formula  symmetry  theory  result
VRhPdCu  P4mm  r2SCAN+SOC  orbital moments (spins along c, Rh) 0.023 μB; orbital moments (spins along a, V) -0.004 μB; orbital moments (spins along a, Rh) 0.018 μB
BaLaMnSe4  Cmcm  r2SCAN+SOC  orbital moments (spins along b, Mn) 0.028 μB; orbital moments (spins along c, Mn) 0.021 μB
KLiFe2P2  P4mm  r2SCAN+SOC  orbital moments (spins along c, Fe) 0.046 μB; orbital moments (spins along [110], Fe) 0.054 μB
MnAuGa  P-6m2  r2SCAN+SOC  orbital moments (spins along c, Mn) 0.013 μB; orbital moments (spins along c, Au) 0.021 μB; orbital moments (spins along c, Ga) -0.007 μB; orbital moments (spins along a, Mn) -0.001 μB; orbital moments (spins along a, Au) 0.020 μB; orbital moments (spins along a, Ga) -0.004 μB
CrPd5Au2  I4/mmm  r2SCAN+SOC  orbital moments (spins along c, Cr) 0.022 μB; orbital moments (spins along c, Au) 0.003 μB; orbital moments (spins along a, Cr) 0.046 μB; orbital moments (spins along a, Au) 0.001 μB
TaFe2Pd8  C2/m  r2SCAN+SOC  orbital moments (spins along b, Fe) 0.062 μB; orbital moments (spins along [0.30 0 1], Ta) -0.011 μB; orbital moments (spins along [0.30 0 1], Fe) 0.073 μB
Fe3SnGe2  P6/mmm  r2SCAN+SOC  orbital moments (spins along c, Fe) 0.060 μB; orbital moments (spins along a, Fe) 0.055 μB; orbital moments (spins along a, Sn) 0.011 μB
Nb6MnFe  I4/mmm  r2SCAN+SOC  orbital moments (spins along c, Mn) 0.008 μB; orbital moments (spins along a, Mn) 0.006 μB
Fe14ZnAl  P4/mmm  r2SCAN+SOC  orbital moments (spins along c, Zn) -0.002 μB; orbital moments (spins along a, Zn) -0.002 μB
MgCoIn4  Pmma  r2SCAN+SOC  orbital moments (spins along a, Co) 0.035 μB; orbital moments (spins along c, Co) 0.031 μB
YCo12B6  R-3m  r2SCAN+SOC  orbital moments (spins along a, Y) -0.006 μB
Zr4FeIr  I422  r2SCAN+SOC  orbital moments (spins along c, Fe) 0.017 μB; orbital moments (spins along a, Ir) 0.003 μB
FeCo6Ga  P-6m2  r2SCAN+SOC  orbital moments (spins along c, Fe) 0.062 μB; orbital moments (spins along a, Fe) 0.063 μB
TaMnRh2  I4/mmm  r2SCAN+SOC  orbital moments (spins along c, Mn) 0.004 μB; orbital moments (spins along a, Mn) 0.008 μB
Ta5CrFe4  P4/mmm  r2SCAN+SOC  orbital moments (spins along c, Cr) -0.031 μB; orbital moments (spins along [110], Cr) -0.031 μB
Ag2MnGeTe4  I-42m  r2SCAN+SOC  orbital moments (spins along [0 −0.09 1], Mn) 0.033 μB; orbital moments (spins along a, Mn) 0.022 μB
Fe14RuIr  Cmmm  r2SCAN+SOC  orbital moments (spins along c, Ru) 0.015 μB; orbital moments (spins along c, Ir) 0.025 μB; orbital moments (spins along b, Ru) 0.000 μB; orbital moments (spins along b, Ir) 0.030 μB
FePd8Ag2  C2/m  r2SCAN+SOC  orbital moments (spins along b, Fe) 0.065 μB; orbital moments (spins along [−0.15 0 1], Fe) 0.062 μB
CaMn2Ga9  P6/mmm  r2SCAN+SOC  orbital moments (spins along c, Mn) 0.014 μB; orbital moments (spins along a, Mn) 0.016 μB
Sc5MnCo6  Immm  r2SCAN+SOC  orbital moments (spins along a, Mn) 0.014 μB; orbital moments (spins along b, Mn) 0.014 μB
CrNi9Sn2  P4/mmm  r2SCAN+SOC  orbital moments (spins along c, Cr) -0.001 μB; orbital moments (spins along a, Cr) 0.004 μB
MnAl2  Cmmm  r2SCAN+SOC  orbital moments (spins along c, Mn) 0.021 μB; orbital moments (spins along a, Mn) 0.021 μB
ScCrNbO6  P-31c  r2SCAN+SOC  orbital moments (spins along c, Cr) -0.019 μB; orbital moments (spins along [1 −1 0], Cr) -0.037 μB
MnFe4Ni15  P4/mmm  r2SCAN+SOC  orbital moments (spins along c, Mn) 0.013 μB; orbital moments (spins along a, Mn) 0.014 μB
VRuGe  P-3m1  r2SCAN+SOC  orbital moments (spins along [120], Ru) 0.013 μB
Mn2GaC MAX phase  -  r2SCAN+SOC  orbital moments (spins along c, Mn) 0.019 μB; orbital moments (spins along a, Mn) 0.027 μB
FeCo4  I4/m  r2SCAN+SOC  orbital moments (spins along c, Fe) 0.051 μB; orbital moments (spins along a, Fe) 0.052 μB
NiIr2  P-3m1  r2SCAN+SOC  orbital moments (spins along c, Ir) 0.010 μB; orbital moments (spins along a, Ni) 0.020 μB; orbital moments (spins along a, Ir) 0.016 μB
Ni15PtZn4  P4/mmm  r2SCAN+SOC  orbital moments (spins along c, Pt) 0.097 μB; orbital moments (spins along a, Pt) 0.124 μB
Zr5MnAs3  P63/mcm  r2SCAN+SOC  orbital moments (spins along a, Mn) 0.014 μB
TiCoRhIr  Pmmm  r2SCAN+SOC  orbital moments (spins along a, Ir) 0.040 μB; orbital moments (spins along b, Ir) 0.033 μB
Zr2CoRu  P4/mmm  r2SCAN+SOC  orbital moments (spins along c, Zr) -0.010 μB; orbital moments (spins along a, Zr) -0.008 μB